Calculated properties

crystal  space group  theory  energy relative to the composition-weighted average of SiC and SiGe in their F-43m forms [meV/atom]
Si4GeC3  P-43m, cubic  PET-OMat-S (machine-learned potential)  379.3